According to r2SCAN+U, MnSc2CrO6 in P21/c, No. 14 has a mean phonon frequency (Mn) of 284 cm-1, a mean phonon frequency (Sc) of 272 cm-1, a mean phonon frequency (Cr) of 321 cm-1 and a mean phonon frequency (O) of 448 cm-1.